Calculated properties

CdZnS2 in P3m1, Al substituting for Zn, 1 in 9 / r2SCAN+D3(BJ) / computed maximum gap around the Fermi energy 1.807 eV / computed HOMO-LUMO gap 0.000 eV
(010) Be3ZnO4 surface in Amm2, #38, 10.2 Å film / LDA (remark: doubtful: it includes the strain energy of another functional's geometry) / surface energy σ 3.9 J/m2